Simulation summary

- orthorhombic RbNa2P (Pmmn, orthorhombic), at the lattice parameters of CsNa2P: SOGGA11-X computed band gap 1.92 eV
- trigonal Hf2Pd3Si4 (P-3m1, trigonal): AM05 density of states within about 0.2 eV of the Fermi level 0.459 states/eV per atom
- monoclinic CaS2 (C2/c, monoclinic): DFT (PBEsol) (remark: doubtful) mean electron mass 0.25 m_e
- monoclinic LaAlCl6 (C2, monoclinic): rev-vdW-DF2 volume 27.5 Å³/atom
- tetragonal HfTiCoIn (P4mm, tetragonal): hybrid DFT (HSE06) (remark: doubtful) computed band gap 0.00 eV
- CdAl2O4 (P21/m): DFT (PBEsol) mean electron mass 0.34 m_e
- trigonal Ga2TeS (P3m1, trigonal), P3m1 chemical order, 17% hetero-pairs: MACE-MPA-0+D3(BJ) (machine-learned potential) volume 25.5 Å³/atom
- CH4N2S (Pmc21): PBE0 computed smallest direct gap 5.349 eV
- M'-YTaO4 (P2/c): DFT (r2SCAN) mean electron mass 1.71 m_e
- cubic Rb2CsYF6 (Fm-3m, cubic): DFT (PBEsol) energy of formation -3.24 eV/atom
- cubic TaRuCoGa (F-43m, cubic), biaxial ε∥ = +2%, (111) plane: DFT (PBEsol) orbital moment of the most magnetic element 0.039 μB, energy relative to the unstrained cell 13.50 meV/atom, mean in-plane stress, positive in tension 7.913 GPa
- Sc4RuCu2Zn (R-3m): MACE-MPA-0 (machine-learned potential) shear modulus (Hill average) 46.07 GPa, Young's modulus (Hill average) 118.0 GPa, elastic constant C11 149.7 GPa, elastic constant C12 62.23 GPa, elastic constant C13 53.71 GPa, elastic constant C33 170.1 GPa